First-principles data

1. five-coordinate site of ScF3(100), ligand transfer F* + AlCl(CH3)2 → CH3* + AlFCl(CH3), which hands CH3 to a top Sc atom (originally bonded to 5 F; already with 1 CH3 in place of as many F), lateral cell area of 1.62 nm²: r2SCAN+rVV10 (remark: other bonds change too; the product has a lower form) bond length of the newly formed C–Sc bond in the product state 2.32 Å